DFT results

Calculations on Ti3Ge in Pm-3n with AM05 yield an average DOS within approximately ±0.2 eV of the Fermi level of 1.539 states/eV per atom.

With HSE06, we obtain for ZnRh₂Ru in No. 65 an average DOS within approximately ±0.2 eV of the Fermi level of 0.634 states/eV per atom and a ⟨v_F⟩ of 5.439 10⁵ m/s.

With AM05, we obtain for TaRuAgCu in Pmmm an average DOS within approximately ±0.2 eV of the Fermi level of 0.728 states/eV per atom and a ⟨v_F⟩ of 3.358 10⁵ m/s.

With LDA, we obtain for Zr₃BN in No. 148 an average DOS within approximately ±0.2 eV of the Fermi level of 0.698 states/eV per atom.

With MGGAC, we obtain for PdNiMnSe₆ in No. 149 (remark: not the ground state) an average DOS within approximately ±0.2 eV of the Fermi level of 0.264 states/eV per atom, a spin polarisation in the vicinity of the Fermi level of 52.13 % and a largest local spin magnetic moment μ_spin of 3.396 μB.

Calculations on In5PAs2Sb2 in C2/m (+2.25% shear strain between [001] and [010]) with HSE06 yield an average DOS within approximately ±0.2 eV of the Fermi level of 0.375 states/eV per atom, an E_strain of 1.028 meV per atom and a shear component of the stress tensor of 0.597 GPa.

With rMS-RPBEl, we obtain for SnCuAgZr in No. 216 an average DOS within approximately ±0.2 eV of the Fermi level of 0.446 states/eV per atom and a ⟨v_F⟩ of 4.598 10⁵ m/s.

Calculations on B2 AlRh in No. 221 ((110)-plane biaxial strain: -1%) with PBEsol yield an average DOS within approximately ±0.2 eV of the Fermi level of 0.289 states/eV per atom, a ⟨v_F⟩ of 5.447 10⁵ m/s, an E_strain of 3.364 meV per atom and an average in-plane stress (tensile positive) of -4.225 GPa.

Calculations on InAgAu₄ in No. 12 with PBEsol yield an average DOS within approximately ±0.2 eV of the Fermi level of 0.321 states/eV per atom, a Voigt–Reuss–Hill shear modulus of 19.65 GPa, a modulus of elasticity (Hill average) of 56.36 GPa, a directionally averaged bare plasma frequency of 7.763 eV, a mean ρ_0 × λ over crystal directions of 9.758 10⁻¹⁶ Ω m² and a Poisson's ratio (Hill) of 0.434.

Calculations on Pt₄SiP in No. 166 with HSE06 yield an average DOS within approximately ±0.2 eV of the Fermi level of 0.666 states/eV per atom.

Calculations on FrNS3 in R3m with PBEsol yield an average DOS within approximately ±0.2 eV of the Fermi level of 0.244 states/eV per atom.

Calculations on GaAuSrBa in No. 160 with r2SCAN+rVV10 yield an average DOS within approximately ±0.2 eV of the Fermi level of 0.788 states/eV per atom and a ⟨v_F⟩ of 2.723 10⁵ m/s.

With r2SCAN+rVV10, we obtain for Au₃Pt₂ in No. 166 ((0001)-plane biaxial strain: +1%) an average DOS within approximately ±0.2 eV of the Fermi level of 0.446 states/eV per atom.

Calculations on Pt3Au2 in P-3m1 (+2% biaxial strain in the (11-20) plane) with LDA yield an average DOS within approximately ±0.2 eV of the Fermi level of 0.974 states/eV per atom.

With optB88-vdW, we obtain for InAuMg₂ in No. 123 an average DOS within approximately ±0.2 eV of the Fermi level of 0.325 states/eV per atom and a ⟨v_F⟩ of 12.34 10⁵ m/s.

Calculations on AlLuSi in No. 63 with HSE06 yield an average DOS within approximately ±0.2 eV of the Fermi level of 0.255 states/eV per atom.